- Ni8Al (space group I4/mmm, #139): r2SCAN meta-GGA DOS within ~0.2 eV of E_F 0.942 states/eV per atom, spin polarization ratio near the Fermi energy -60.11 %, largest local magnetic moment (spin contribution) 0.538 Bohr magnetons